Simulation summary

According to DFT (r2SCAN), monoclinic KS16V10 (space group P2/c) has a net magnetization of 0.0 μB per atom.

At the DFT (r2SCAN) level, monoclinic Ag2GaSr2 (space group C2/m) shows a volume of 28 Å3/atom.